Calculated properties

formula	space group	functional	result
Ca₂SbCl	P3m1, no. 156	PET-MAD-S 1.6 (machine-learned potential)	c44 2.02 GPa; ν_VRH 0.394
TiVMnCo	P4mm, no. 99	PET-OMat-S (machine-learned potential)	c44 68.58 GPa; ν_VRH 0.315; polycrystalline longitudinal sound velocity 6.402 km/s; transverse sound velocity vt of the polycrystalline aggregate 3.328 km/s; Debye temperature ΘD from the average sound velocity 477.9 K
As₃P	R3̄m, no. 166	LDA	c44 64.24 GPa; enthalpy of mixing ΔH_mix with respect to pure R3̄m arsenic and R3̄m phosphorus 32.86 meV per atom; ν_VRH 0.208; polycrystalline longitudinal sound velocity 4.771 km/s; transverse sound velocity vt of the polycrystalline aggregate 2.897 km/s; Debye temperature ΘD from the average sound velocity 354.9 K
NaLiTaNbO₆	R3, no. 146	MACE-MPA-0 (machine-learned potential)	c44 47.55 GPa; highest Gamma-point phonon wavenumber of the calculated cell 896.0 cm⁻¹; formation energy referenced to the R3 phases of NaLiNb₂O₆ and NaLiTa₂O₆ -0.748 meV per atom; ν_VRH 0.259; polycrystalline longitudinal sound velocity 5.560 km/s; transverse sound velocity vt of the polycrystalline aggregate 3.172 km/s